DFT results

Crystal, Case, Functional, Principal component of A(¹⁴N) with the smallest absolute value [MHz], Intermediate-magnitude principal value of the ¹⁴N hyperfine tensor [MHz], Principal ¹⁴N hyperfine coupling constant of largest magnitude [MHz], Core-polarization correction to the ¹⁴N Fermi-contact hyperfine coupling [MHz]
wurtzite aluminum nitride, "(Ti_Al + Y_Al) complex, charge 0, spin 1/2, about Cs symmetry, nucleus: N with 3 Al at 1.90 to 1.92 Å, 1 Ti at 2.05 Å and 1 Y at 2.90 Å, 2.05 Å from the atom with the most spin", HSE06, 0.46, -3.99, -4.31, -0.63
h-boron nitride, "(O_N + V_B) complex, at the measured lattice, charge 0, spin 1, about C2v symmetry, nucleus: N with 3 B at 1.44 to 1.46 Å, 2.37 Å from the atom with the most spin, mean of 2 alike", HSE06, 5.76, 5.77, 10.0, -1.18